Task: estimate the r²SCAN+rVV10 result for a C atom (bonded to 3 H and Ga, and to Al of the surface) of intact adsorbed GaMe3 on amorphous Al2O3 surface with F at an areal density of 7.2 atoms/nm² (coverage 0.90 per nm²) (remark: one small patch, and a learned potential made the glass; the surface is metastable, as it has a lower form; at best metastable, as a reacted form is lower; a bond of the surface opens).
Answer: shortest bond length C-H 1.09 Å, longest bond length C-H 1.10 Å, bond length C-Ga 2.20 Å, bond length C-Al (to the surface) 2.09 Å and height above the adsorbate-free surface's top heavy atom 0.6 Å

Q: What does r²SCAN+rVV10 give for a C atom (in C4H11NSi; bonded to 2 H, N and C; one of 2 alike) of the adsorbed product of the step O-SiH2(NEt2)* + H → O-SiH(NEt2)* + H2 (earlier: SiH2(NEt2)2 binds at O-H and loses NEt2 as HNEt2) on (101) surface of α-cristobalite SiO2 with a single-silanol density of 4.9 nm⁻² (coverage 0.61 per nm²) (remark: the product may have lower forms)?
A: The shortest bond length C-H is 1.09 Å, the longest bond length C-H is 1.10 Å, the bond length C-N is 1.48 Å, the bond length C-C is 1.52 Å and the height above the adsorbate-free surface's top heavy atom is 1.8 Å.

Q: What does r²SCAN+rVV10 give for a C atom (bonded to 2 H, O and C) of intact adsorbed BuOH on amorphous HfO2 with 6.7 OH per nm² (coverage 0.84 per nm²) (remark: one small patch, and a learned potential made the glass)?
A: The shortest bond length C-H is 1.09 Å, the longest bond length C-H is 1.10 Å, the bond length C-O is 1.43 Å, the bond length C-C is 1.52 Å and the height above the adsorbate-free surface's top heavy atom is 0.0 Å.

Q: What does r²SCAN+rVV10 give for a C atom (bonded to 2 H and C, and to 2 Ru of the surface) of intact adsorbed C2H4 on clean RuAl(110) (coverage 1.00 per nm²)?
A: The shortest bond length C-H is 1.09 Å, the longest bond length C-H is 1.14 Å, the bond length C-C is 1.44 Å, the shortest bond length C-Ru (to the surface) is 2.25 Å, the longest bond length C-Ru (to the surface) is 2.39 Å and the height above the adsorbate-free surface's top heavy atom is 1.8 Å.

Q: What does r²SCAN+rVV10 give for a C atom (bonded to 3 H and Ga, and to Ti of the surface) of intact adsorbed GaMe3 on clean TiN(100) (coverage 0.86 per nm²)?
A: The shortest bond length C-H is 1.09 Å, the longest bond length C-H is 1.10 Å, the bond length C-Ga is 2.02 Å, the bond length C-Ti (to the surface) is 2.67 Å and the height above the adsorbate-free surface's top heavy atom is 2.6 Å.

Task: estimate the r²SCAN+rVV10 result for a C atom (in C2H6Si; bonded to 3 H and Si; C-Si 1.88 Å) of the adsorbed product of the step O-H* + O-SiMe2(NMe2)* → (O)2SiMe2* + HNMe2 (earlier: SiMe2(NMe2)2 binds at O-H and loses NMe2 as HNMe2) on amorphous InGaZnO4 with 6.9 OH groups/nm² (coverage 0.86 per nm²) (remark: one small patch, and a learned potential made the glass; the surface is metastable, as it has a lower form; the product may have lower forms).
Answer: shortest bond length C-H 1.09 Å, longest bond length C-H 1.10 Å and height above the adsorbate-free surface's top heavy atom -0.2 Å

Q: What does r²SCAN+rVV10 give for a C atom (in C2H5Zn; bonded to 2 H, C and Zn) of reacted ZnEt2 (split into C2H5Zn (on Ge) and C2H5 (on Ge)) on bare Ge(100), with buckled dimers (p(2×2)) (coverage 0.78 per nm²) (remark: other products may be lower)?
A: The shortest bond length C-H is 1.09 Å, the longest bond length C-H is 1.10 Å, the bond length C-C is 1.53 Å, the bond length C-Zn is 1.94 Å and the height above the adsorbate-free surface's top heavy atom is 2.9 Å.

Task: estimate the r²SCAN+rVV10 result for a C atom (bonded to 3 H and N; one of 3 alike) of intact adsorbed NMe3 on clean Cu(111) surface (coverage 1.14 per nm²).
Answer: shortest bond length C-H 1.09 Å, longest bond length C-H 1.10 Å, bond length C-N 1.47 Å and height above the adsorbate-free surface's top heavy atom 2.9 Å

Q: What does r²SCAN+rVV10 give for a C atom (bonded to 3 H and B; one of 3 alike) of gaseous trimethylborane (BMe3) (isolated molecule)?
A: The shortest bond length C-H is 1.09 Å, the longest bond length C-H is 1.10 Å and the bond length C-B is 1.57 Å.

Task: estimate the r²SCAN+rVV10 result for a C atom (bonded to 2 H and C, and to 3 Ru of the surface) of intact adsorbed (2,4-dimethylpentadienyl)(ethylcyclopentadienyl)ruthenium on clean Ru(0001) surface (coverage 0.99 per nm²) (remark: partly dissociated, with a bond stretched by over 18%).
Answer: shortest bond length C-H 1.16 Å, longest bond length C-H 1.19 Å, bond length C-C 1.49 Å, shortest bond length C-Ru (to the surface) 2.19 Å, longest bond length C-Ru (to the surface) 2.33 Å and height above the adsorbate-free surface's top heavy atom 1.7 Å

Task: estimate the r²SCAN+rVV10 result for a C atom (in C2H6N; bonded to 3 H and N; one of 2 alike) of the adsorbed product of the step SiMe3(NMe2) → SiMe3* + NMe2* on O(2×1)/Mo(110) with threefold-hollow adsorption at θ_O = 0.5 (coverage 0.89 per nm²) (remark: the product may have lower forms).
Answer: shortest bond length C-H 1.09 Å, longest bond length C-H 1.10 Å, bond length C-N 1.47 Å and height above the adsorbate-free surface's top heavy atom 1.7 Å

Q: What does r²SCAN+rVV10 give for a C atom (bonded to 2 H and 2 C; C-C 1.50 to 1.52 Å) of gaseous (1,5-cyclooctadiene)(ethylcyclopentadienyl)iridium (Ir(EtCp)(cod)) (isolated molecule)?
A: The shortest bond length C-H is 1.09 Å and the longest bond length C-H is 1.10 Å.

Task: estimate the r²SCAN+rVV10 result for a C atom (bonded to 3 H and N; one of 6 alike) of intact adsorbed Al(NMe2)3 on clean (100) surface of silicon with p(2×2) ordering of buckled dimers (coverage 0.85 per nm²).
Answer: shortest bond length C-H 1.09 Å, longest bond length C-H 1.10 Å, bond length C-N 1.48 Å and height above the adsorbate-free surface's top heavy atom 2.0 Å

Q: What does r²SCAN+rVV10 give for a C atom (in C8H13Pt; bonded to 3 H and Pt; C-Pt 2.06 Å) of reacted Pt(MeCp)Me3 (split into C8H13Pt (on Si) and CH3 (on Si)) on pristine NiSi(010) in the Pnma setting with b as the smallest lattice parameter (coverage 0.89 per nm²) (remark: the thin slab distorts; the surface is metastable, as it has a lower form; other products may be lower)?
A: The shortest bond length C-H is 1.09 Å, the longest bond length C-H is 1.11 Å and the height above the adsorbate-free surface's top heavy atom is 2.5 Å.

Q: What does r²SCAN+rVV10 give for a C atom (in C6H15O3Si; bonded to 3 H and C; one of 3 alike) of reacted Si(OEt)4 (split into C6H15O3Si (on W) and C2H5O (on W)) on bare W(110) (coverage 0.88 per nm²) (remark: other products may be lower)?
A: The shortest bond length C-H is 1.09 Å, the longest bond length C-H is 1.10 Å, the bond length C-C is 1.50 Å and the height above the adsorbate-free surface's top heavy atom is 3.6 Å.

Q: What does r²SCAN+rVV10 give for a C atom (bonded to 3 H and C; C-C 1.51 Å) of intact adsorbed acetylacetone (enol) on clean Ir(111) surface (coverage 0.98 per nm²)?
A: The shortest bond length C-H is 1.09 Å, the longest bond length C-H is 1.10 Å and the height above the adsorbate-free surface's top heavy atom is 3.2 Å.

Q: What does r²SCAN+rVV10 give for a C atom (bonded to 3 H and N) of gaseous methylhydrazine (MeNHNH2) (isolated molecule)?
A: The shortest bond length C-H is 1.09 Å, the longest bond length C-H is 1.10 Å and the bond length C-N is 1.45 Å.

Q: What does r²SCAN+rVV10 give for a C atom (in C2H6N; bonded to 3 H and N; one of 2 alike) of the adsorbed product of the step SiMe3(NMe2) → SiMe3* + NMe2* on clean InP(110) (coverage 0.68 per nm²) (remark: the product may have lower forms)?
A: The shortest bond length C-H is 1.09 Å, the longest bond length C-H is 1.10 Å, the bond length C-N is 1.45 Å and the height above the adsorbate-free surface's top heavy atom is 2.6 Å.

Task: estimate the r²SCAN+rVV10 result for a C atom (bonded to 3 H and O) of gaseous 1-methoxy-2-methyl-2-propanol (Hmmp) (isolated molecule).
Answer: shortest bond length C-H 1.09 Å, longest bond length C-H 1.10 Å and bond length C-O 1.41 Å

Q: What does r²SCAN+rVV10 give for a C atom (in a molecule with no bond to the surface; bonded to 2 H and 2 C; one of 2 alike) of intact adsorbed Ru(EtCp)2 on clean NiAl(110) (coverage 1.08 per nm²)?
A: The shortest bond length C-H is 1.09 Å, the longest bond length C-H is 1.10 Å, the shortest bond length C-C is 1.50 Å, the longest bond length C-C is 1.52 Å and the height above the adsorbate-free surface's top heavy atom is 5.0 Å.

Task: estimate the r²SCAN+rVV10 result for a C atom (in C2H6NSi; bonded to 3 H and N; one of 2 alike) of reacted SiH3(NMe2) (split into C2H6NSi (on Rh) and 3 × H (on Rh)) on clean Rh(111) surface (coverage 1.01 per nm²) (remark: other products may be lower).
Answer: shortest bond length C-H 1.09 Å, longest bond length C-H 1.10 Å, bond length C-N 1.45 Å and height above the adsorbate-free surface's top heavy atom 4.2 Å

Q: What does r²SCAN+rVV10 give for a C atom (bonded to 2 H, O and C) of gaseous 2,2,2-trifluoroethanol (CF3CH2OH) (isolated molecule)?
A: The shortest bond length C-H is 1.09 Å, the longest bond length C-H is 1.10 Å, the bond length C-O is 1.40 Å and the bond length C-C is 1.51 Å.

Task: estimate the r²SCAN+rVV10 result for a C atom (in C5H7O2; bonded to 3 H and C; C-C 1.49 Å) of reacted acetylacetone (enol) (split into C5H7O2 (on Al and N) and H (on N)) on bare AlN(10-10) (coverage 1.08 per nm²) (remark: other products may be lower).
Answer: shortest bond length C-H 1.09 Å, longest bond length C-H 1.10 Å and height above the adsorbate-free surface's top heavy atom 3.3 Å

Task: estimate the r²SCAN+rVV10 result for a C atom (bonded to 3 H and N; one of 5 alike) of intact adsorbed HfCp(NMe2)3 on bare monoclinic ZrO2(-111) (coverage 0.75 per nm²).
Answer: shortest bond length C-H 1.08 Å, longest bond length C-H 1.10 Å, bond length C-N 1.47 Å and height above the adsorbate-free surface's top heavy atom 1.9 Å